Simulation summary

DFT (r2SCAN) predicts that KHgSnF6 (space group P-1) (remark: without LO-TO splitting) has a highest zone-center phonon frequency of 593 cm⁻¹.